Calculated properties

According to r2SCAN+rVV10, polar orthorhombic (Pca21) HfO₂ with Al on 6.25% of the cation sites and compensating vacancies on 1.56% of the O sites ((111) film at 0% biaxial strain, one quasi-random Hf30Al2O63 cell) (remark: not checked against measurements) has a mean static dielectric constant at fixed strain of 23.0, a film k value (static, out-of-plane, fixed strain) of 24.5, a mean high-frequency relative permittivity of 4.63, a static dielectric constant along the long a axis at fixed strain of 19.1, a static dielectric tensor component ε_22 at constant strain of 23.2 and a static dielectric constant along the polar c axis at fixed strain of 26.7.